1. Si diffusion along the coincidence interface of Ru(0001) with Si-terminated 3C-SiC(111), matched at 4:3 surface cells, rotated by 30°, SiC strained by 1.4% and 1.4%: RPBE (remark: the same calculation in r2SCAN missed its lab check; an idealized interface) activation energy including any defect formation (along [2-1-10]) 2.88 eV, activation energy including any defect formation (along [01-10]) 2.88 eV, activation energy in the easiest direction minus the bulk's -1.13 eV, activation energy in the easiest direction minus the bulk's, plus the segregation energy -1.63 eV
2. SiO2 on Si0.75Ge0.25(001) strained to Si, Si dangling bond (backed by two Si and one Ge, a model of the Pb1 centre) near the interface, 1.0 Å into the Si0.75Ge0.25 from interface 1, total charge 0, reaction: Si-F → bare Si + F in a nearby bond: HISS + transition-state theory with a kT/h prefactor (remark: one path at one site in one model; the bonds that change differ from those named; not checked against measurements) log10 of the forward rate per second (at 125 °C) -18.0, log10 of the forward rate per second (at 400 °C) -5.1, log10 of the reverse rate per second (at 125 °C) 8.4, log10 of the reverse rate per second (at 400 °C) 10.5
3. gaseous Zn(OH)(iPr-amd), name: (N,N'-diisopropylacetamidinato)(hydroxo)zinc: G0W0@ωB97X-D3(BJ)//ωB97X-D3(BJ) (remark: not checked against measurements) binding energy of occupied level 26 (counted from the highest, with levels of like energy grouped) 22.4 eV, binding energy of occupied level 27 (counted from the highest, with levels of like energy grouped) 23.6 eV, binding energy of occupied level 28 (counted from the highest, with levels of like energy grouped) 25.1 eV, binding energy of occupied level 29 (counted from the highest, with levels of like energy grouped) 26.9 eV, binding energy of occupied level 30 (counted from the highest, with levels of like energy grouped) 28.8 eV, binding energy of occupied level 31 (counted from the highest, with levels of like energy grouped) 29.1 eV
4. reaction CO2* → CO* + O* on Rh(211) precovered with 9.4 CO per nm², 1.07 nm² cell: optB88-vdW//rev-vdW-DF2 (remark: not checked against measurements) reaction energy (each species adsorbed separately) 0.50 eV
5. amorphous indium-zinc oxide (1:2 In:Zn), Zn atom (bonded to 4 O; 3.59 Å from the defect) at an O vacancy (charge +2; the missing O was bonded to 1 In and 3 Zn; nearest metals Zn at 2.5 Å, In at 2.8 Å, Zn at 2.9 Å, Zn at 3.0 Å and Zn at 3.1 Å): DFT (r2SCAN) (remark: not checked against measurements; a learned potential made the glass; without the cell's charged background, about 0.2 eV higher per unit of positive charge; with the core hole its sign may differ) initial-state Zn 1s binding-energy shift (relative to its element's mean in the defect-free film) 0.06 eV, initial-state Zn 1s binding-energy shift (relative to the same atom without the defect) -0.03 eV
6. rhombohedral Bi2Se3 in R-3m, rhombohedral, Mo(Bi) defect, with the pure elements as reservoirs: rev-vdW-DF2 with HSE06 band edges (remark: not checked against measurements) formation energy with Fermi level in mid gap 1.00 eV, most stable charge with Fermi level in mid gap 1 e
7. amorphous Ga-Zn oxide (Ga:Zn = 2:1), Ga atom (with a share of the trapped electrons; neighbours O at 1.87, 1.90 and 1.96 Å; nearest metal Zn at 2.71 Å; 2.79 Å from the defect) at interstitial H (charge -1; as a hydroxyl; nearest metals Zn at 2.3 Å, Ga at 2.4 Å, Ga at 2.5 Å, Ga at 2.7 Å and Ga at 2.8 Å): HSE06 ΔSCF on r2SCAN geometries (remark: not checked against measurements; a learned potential made the glass; metals trap two of the electrons; includes a lasting rearrangement of the glass; without the cell's charged background, about 0.2 eV higher per unit of positive charge) core-level Ga 2p binding-energy shift (relative to its element's mean in the defect-free film) -0.27 eV
8. amorphous indium-zinc oxide (1:5 In:Zn), Zn atom (bonded to 3 O; 3.90 Å from the defect) at interstitial H (charge +1; as a hydroxyl; nearest metals Zn at 2.2 Å, Zn at 2.4 Å, Zn at 2.4 Å, Zn at 2.7 Å and In at 2.7 Å): DFT (r2SCAN) (remark: not checked against measurements; a learned potential made the glass; includes a lasting rearrangement of the glass; without the cell's charged background, about 0.2 eV higher per unit of positive charge; with the core hole its sign may differ) initial-state Zn 1s binding-energy shift (relative to its element's mean in the defect-free film) 0.67 eV, initial-state Zn 1s binding-energy shift (relative to the same atom without the defect) 0.22 eV